SrZn6Si2 in P4/mmm by r2SCAN meta-GGA → worst-axis resistivity scaling figure of merit ρ0 × λ 19.2 ×10⁻¹⁶ Ω m²